Simulation summary

Calculations on lithium iron(III) oxide in Pnnm with r2SCAN+U yield a lead of parallel spins over the best other order of -200 meV per magnetic atom.

Calculations on ferric oxide in C2/c with r2SCAN+U yield a lead of parallel spins over the best other order of -219 meV per magnetic atom.

Calculations on Ni4Mg3O8 in R-3m with r²SCAN yield a lead of parallel spins over the best other order of -7 meV per magnetic atom.

Calculations on MoGdBaO4 in Cmcm with r2SCAN+U yield a lead of parallel spins over the best other order of -120 meV per magnetic atom.

Calculations on Mn2SrO4 in I41/a with r2SCAN+U+rVV10 yield a lead of parallel spins over the best other order of -37 meV per magnetic atom.

Calculations on Mn2Cu2O5 in C2/m with r²SCAN yield a lead of parallel spins over the best other order of 7.7 meV per magnetic atom.

Calculations on chromium dioxide in R-3m with r2SCAN+U yield a lead of parallel spins over the best other order of 5.9 meV per magnetic atom.

Calculations on FeYO2 in R-3m with r2SCAN+U yield a lead of parallel spins over the best other order of -22.7 meV per magnetic atom.